Computed values

Calculations on n-type carriers in Mg3CaCs4F12 in R-3m with HSE06 + spin-orbit coupling yield a Seebeck coefficient at 900 K (doping 1e+18 per cm³) of -534 μV/K, a Seebeck coefficient at 900 K (doping 1e+19 per cm³) of -337 μV/K and a Seebeck coefficient at 900 K (doping 1e+20 per cm³) of -155 μV/K.
With HSE06 + spin-orbit coupling, we obtain for n-type carriers in AlBiO3 in R3m a Seebeck coefficient at 900 K (doping 1e+18 per cm³) of -608 μV/K, a Seebeck coefficient at 900 K (doping 1e+19 per cm³) of -411 μV/K, a Seebeck coefficient at 900 K (doping 1e+20 per cm³) of -219 μV/K and a Seebeck coefficient at 900 K (doping 1e+21 per cm³) of -74 μV/K.
With r2SCAN + spin-orbit coupling, we obtain for holes in MoNa3O3N in Pmn2_1 (remark: The holes are so heavy that they may hop rather than move in bands, which the calculation assumes) a Seebeck coefficient at 900 K (doping 1e+18 per cm³) of 898 μV/K, a Seebeck coefficient at 900 K (doping 1e+19 per cm³) of 699 μV/K, a Seebeck coefficient at 900 K (doping 1e+20 per cm³) of 501 μV/K and a Seebeck coefficient at 900 K (doping 1e+21 per cm³) of 301 μV/K.
Calculations on holes in InCl in Cmcm with HSE06 + spin-orbit coupling yield a Seebeck coefficient at 900 K (doping 1e+18 per cm³) of 584 μV/K, a Seebeck coefficient at 900 K (doping 1e+19 per cm³) of 386 μV/K, a Seebeck coefficient at 900 K (doping 1e+20 per cm³) of 193 μV/K and a Seebeck coefficient at 900 K (doping 1e+21 per cm³) of 41 μV/K.